Computed values

Q: What does ωB97M-V/SMD//B3LYP-D4 give for the third intermediate in the aqueous cleavage of the Zr-O bond of ZrF3-OSi(OH)3 (a cluster model of a silicate of Zr) by HF with H3O⁺ (3 further explicit waters, etchant at 1 mol/L, its parts already together, a path on which the metal first binds the new group; at this point: with the bond whole and a new group other than water on the metal)?
A: The Wiberg bond index (WBI) for the Zr-O bond to the departing group is 0.29, the partial charge on the central Zr from IAO population analysis is 1.94 e and the IAO charge on the leaving O is -0.86 e.

Q: What does r2SCAN-D4/SMD//B3LYP-D4 give for the Ge-Ge bond scission of the Ge model cluster Ge(OH)3-GeH3 by HF in the presence of H3O⁺ in water (associative route in 1 M pre-associated etchant with 3 extra explicit solvent waters) (remark: this method missed its lab check)?
A: The relative Gibbs energy of the pre-reactive complex (25 °C, separated reactants as zero) is 10.6 kJ/mol, the Gibbs energy change at 25 °C on going from the separated reactants to transition state 1 (Ge-F formation accompanied by 2 H transfers) is 37.6 kJ/mol, the ΔG(INT1, adduct) at 25 °C relative to separated reactants is 13.9 kJ/mol, the Gibbs energy at 25 °C of the second activated complex (Ge–Ge bond scission and 2 hydrogen transfers) taking the separated reactants as zero is 170.8 kJ/mol, the ΔG of the second intermediate vs. separated reactants (bond broken, new group bound to the center, 25 °C) is 168.3 kJ/mol and the product-complex free energy at 25 °C, referenced to the free reactants is 18.3 kJ/mol.

Q: What does rev-vdW-DF2 give for an ordered monolayer of the carboxylic acid C13H23F3O2 (R-COOH → RCOO* + ½ H2, R = 12,12,12-trifluorododecyl) on bare Ni(111) (4.81 molecules per nm², 1 per cell) (remark: not checked against measurements)?
A: The energy change per molecule on reaction of the gas with the uncoated surface (negative if energy is released) is -1.76 eV, the SAM formation energy per area vs the unfunctionalized surface and gas-phase precursor (favorable when negative) is -8.5 eV/nm² and the Φ_bare is 5.36 eV.

Task: estimate the r²SCAN result for an O atom (bonded to 1 Ga and 2 Zn; to 1 Ga and 3 Zn without the defect; 2.76 Å from the defect) at an O vacancy with one H 2.8 Å away (charge -1; as H on metal; the missing O was bonded to 3 Ga; the metals nearest to the vacant site are Ga at 1.5 Å, Ga at 1.6 Å, Ga at 2.5 Å, Zn at 3.3 Å and Zn at 3.7 Å) in amorphous Ga-Zn oxide (Ga:Zn = 1:2) (remark: not checked against measurements; a learned potential made the glass; metals trap two of the electrons, and in HSE06 such forms are almost never as stable as charge +1; without the cell's charged background, about 0.2 eV higher per unit of positive charge; with the core hole its sign may differ).
Answer: initial-state O 1s core-level binding energy shift relative to the O average in the defect-free film -0.77 eV and initial-state chemical shift of the O 1s XPS binding energy from the same atom's defect-free value -0.78 eV

Q: What does HSE06 on r2SCAN geometries give for an O atom (bonded to 1 Ga and 2 Zn; to 1 In, 1 Ga and 1 Zn without the defect; 2.12 Å from the defect) at an O vacancy (charge +2; the missing O was bonded to 1 In and 2 Zn; nearest metals Zn at 2.0 Å, In at 2.2 Å, Zn at 2.4 Å, Ga at 2.7 Å and Ga at 2.7 Å) in amorphous-phase InGaZnO4 (remark: such values missed their lab check; a learned potential made the glass)?
A: The C_Q(¹⁷O) is 5.67 MHz.

Q: What does B2GP-PLYP-D3(BJ)//ωB97X-D3(BJ) give for the gas-phase ion-pair formation e⁻ + BMe2(CH2Ph) → BMe(CH2Ph)⁺ (rearranged) + CH3⁻ + e⁻ (remark: not checked against measurements)?
A: The reaction threshold energy from thermochemistry at 0 K is 10.02 eV.

Task: estimate the rev-vdW-DF2 result for HCOOH(ads) on F-precovered Mo(321) with an F areal density of 10.8 × 10^14 cm⁻² (1.11 nm² surface supercell) (remark: this method missed its lab check on clean surfaces).
Answer: adsorption energy, with more negative values meaning stronger binding -0.64 eV and adsorption energy penalty vs. the clean surface (positive = weaker binding) 1.12 eV

Q: What does GGA-PBEsol give for the band of the Si-O stretch of OH bonded to Hf and Si (one mode per cell) at the reacting site before the step O-HfCl3* + glycol → O-HfCl2(OCH2CH2OH)* + HCl (earlier: HfCl4 binds at O-H and loses Cl as HCl) on (101) surface of α-cristobalite SiO2 with 4.9 Q³ silanols/nm² (1.6 nm² supercell)?
A: The average length of the stretching bonds is 1.685 Å.